Calculated properties

Calculations on MnP-type PtGe (space group Pnma) (species: O2) with DFT-r2SCAN yield an energy liberated on incorporation of O2 of 4.85 eV per molecule and a gravimetric O2 uptake in the first step of 6.0 %.

With DFT-r2SCAN, we obtain for NdCoSi (space group P4/nmm) (species: O2) an energy liberated on incorporation of O2 of 11.47 eV per molecule and a gravimetric O2 uptake in the first step of 5.2 %.

With DFT-r2SCAN, we obtain for Zr2N (space group P4_2/mnm) (species: O2) an energy liberated on incorporation of O2 of 11.15 eV per molecule and a gravimetric O2 uptake in the first step of 8.1 %.

Calculations on Ta4FeGa (space group P4/mcc) (species: O2) with DFT-r2SCAN yield an energy liberated on incorporation of O2 of 8.74 eV per molecule and a gravimetric O2 uptake in the first step of 2.0 %.

Calculations on rock-salt HfN (species: O2) with DFT-r2SCAN yield an energy liberated on incorporation of O2 of 9.43 eV per molecule and a gravimetric O2 uptake in the first step of 1.8 %.

With DFT-r2SCAN, we obtain for B2 TiOs (species: O2) an energy liberated on incorporation of O2 of 8.41 eV per molecule and a gravimetric O2 uptake in the first step of 11.8 %.

With DFT-r2SCAN, we obtain for MgTa2N3 (space group P6_3/mcm) (species: O2) an energy liberated on incorporation of O2 of 7.95 eV per molecule and a gravimetric O2 uptake in the first step of 3.7 %.

Calculations on ErNi2Al3 (space group P6/mmm) (species: O2) with DFT-r2SCAN yield an energy liberated on incorporation of O2 of 11.91 eV per molecule and a gravimetric O2 uptake in the first step of 6.6 %.

Calculations on Sc3GaC (space group Pm-3m) (species: O2) with DFT-r2SCAN yield an energy liberated on incorporation of O2 of 12.04 eV per molecule and a gravimetric O2 uptake in the first step of 7.4 %.

With DFT-r2SCAN, we obtain for HfZr5N3 (space group Cmmm) (species: O2) an energy liberated on incorporation of O2 of 11.30 eV per molecule and a gravimetric O2 uptake in the first step of 1.1 %.

With r2SCAN+rVV10, we obtain for Tb4Se5 (space group I4/m) (species: O2) an energy liberated on incorporation of O2 of 11.24 eV per molecule and a gravimetric O2 uptake in the first step of 1.6 %.

Calculations on FeCo10B3 (space group Fm-3m) (species: O2) with DFT-r2SCAN yield an energy liberated on incorporation of O2 of 7.71 eV per molecule and a gravimetric O2 uptake in the first step of 10.6 %.

With DFT-r2SCAN, we obtain for nisbite (NiSb2) (species: O2) an energy liberated on incorporation of O2 of 4.59 eV per molecule and a gravimetric O2 uptake in the first step of 7.9 %.